Calculated properties

formula & space group & case & method & volume [Å³/atom] \\
\hline
Hf$_3$TiPd$_2$ intermetallic & P4mm & -0.8% (001) biaxial strain & MACE-MPA-0 (machine-learned potential) & 18.6 \\
Mg$_3$ZnO$_4$ (magnesium zinc oxide) & Pmmm & at 4 GPa & PET-MAD-S 1.6 (machine-learned potential) & 9.2 \\
MgPbSSe & R3m & - & r2SCAN meta-GGA & 23.4 \\
Na$_2$LiInBr$_2$Cl$_4$ & P1 & uniaxial [100] strain of +0.8% & DFT-LDA & 24.5 \\